Computed values

crystal; symmetry; case; method; remark; result
Ca2Ge; Fm-3m, cubic; -; DFT-LDA; -; calculated E_gap 0.5 eV
GaAl2PAs2; P3m1; +1.5% uniaxial strain along [0001]; GGA-PBE; without LO-TO splitting; highest optical phonon frequency at Γ 395 cm^-1
SnGe; Imm2; +3.6% uniaxial strain along [010], other dimensions held; revPBE; -; "DOS within ~0.2 eV of E_F 0.120 states/eV per atom; strain energy 10.13 meV per atom; applied uniaxial stress (σ > 0 for tension) 2.589 GPa"
HfTi2VO8; P-4m2, tetragonal; +3.6% biaxial strain parallel to (001); LAK; -; magnetic moment 0.1 μB/atom